Simulation summary

ordered RhBiSe0.75S0.25 [R3] was studied in PBEsol, where its bulk modulus B0 equals 122 GPa.